{"compound": "orthorhombic LiIr3", "space_group": "Imm2, no. 44", "system": "(111)-oriented single crystal, current in the (111) plane at 90° to [10-1], completely diffuse boundary scattering at the surfaces", "method": "r2SCAN + a Boltzmann size-effect model", "remark": "not checked against measurements; its bulk resistivity comes from a calculation that missed its lab check", "thin-film resistivity at 295 K and 5 nm thickness [μΩ cm]": 33.4, "thin-film resistivity at 295 K and 10 nm thickness [μΩ cm]": 27.7, "thin-film resistivity at 295 K and 20 nm thickness [μΩ cm]": 24.7}
{"compound": "orthorhombic Nb5B6", "space_group": "Cmmm, no. 65", "system": "(010) top surface, in-plane current perpendicular to [100], single crystal, fully diffuse surfaces, setting with a < b", "method": "r2SCAN + a Boltzmann size-effect model", "remark": "not checked against measurements; its bulk resistivity comes from a calculation that missed its lab check", "thin-film resistivity at 295 K and 5 nm thickness [μΩ cm]": 24.6, "thin-film resistivity at 295 K and 10 nm thickness [μΩ cm]": 19.5, "thin-film resistivity at 295 K and 20 nm thickness [μΩ cm]": 16.5}
{"compound": "alpha-tungsten monoboride", "system": "orientation-averaged, single crystal, diffuse surface scattering (p = 0)", "method": "r2SCAN + SOC + a Boltzmann size-effect model", "remark": "not checked against measurements; its bulk resistivity comes from a calculation that missed its lab check", "thin-film resistivity at 295 K and 5 nm thickness [μΩ cm]": 27.7, "thin-film resistivity at 295 K and 10 nm thickness [μΩ cm]": 22.1, "thin-film resistivity at 295 K and 20 nm thickness [μΩ cm]": 19.2, "thin-film resistivity at 295 K and 50 nm thickness [μΩ cm]": 17.6}
{"compound": "orthorhombic Lu2Ni2In", "space_group": "Cmmm, no. 65", "system": "(111) top surface, in-plane current perpendicular to [10-1], single crystal, fully diffuse surfaces, setting with a < b", "method": "r2SCAN + a Boltzmann size-effect model", "remark": "not checked against measurements; its bulk resistivity comes from a calculation that missed its lab check", "thin-film resistivity at 295 K and 5 nm thickness [μΩ cm]": 62.0, "thin-film resistivity at 295 K and 10 nm thickness [μΩ cm]": 47.8, "thin-film resistivity at 295 K and 20 nm thickness [μΩ cm]": 40.4}